With HSE06-D3(BJ)//r2SCAN+rVV10, we obtain for the etch step *Ga + *NH2 + HF(g) → *Ga-F + NH3(g) (HF turning NH2 into NH3; once the site has reacted with 1 HF) on slab of GaN(10-10) with one NH2 adsorbed at each top-layer Ga site and one H at each top-layer N site (0.99 nm² surface cell) (remark: not checked against measurements; a barrierless path may exist; a higher saddle may lie on the way; a lower path may exist; the saddle covers only a later part of the step; the saddle may be that of another motion) an activation barrier (from the adsorbed state) of 1.31 eV, a transition-state energy (relative to the separated reactants) of 0.66 eV and an overall barrier (largest rise from any state to a later one, desorption included) of 1.31 eV.
With PBEsol on r2SCAN geometries, we obtain for one impact of a neutral 50 eV Ar atom on rearranged a-Si3N4 + F + NH system (incident at 75° from the normal, on a line that passes 1.95 Å from F 0.4 Å below the top and 1.99 Å from H 0.7 Å above the top, slab at 0 K, at the moment of the greatest force on the projectile) (remark: not checked against measurements; one trajectory, not a mean; a learned potential made the glass) a potential energy (relative to the slab at rest and the projectile far away) of 6.80 eV.